First-principles data

We ran r²SCAN on tetragonal Ba2Pt4InGa3 [P-4m2] and found that its N(EF) with SOC is 0.48 per eV per atom.
When tetragonal MnCo4Ga5 [P4/mmm] is calculated with r²SCAN, the nearest-neighbour bond length d(Co–Ga) is 2.46 angstrom and the nearest-neighbour bond length d(Mn–Ga) is 2.63 angstrom.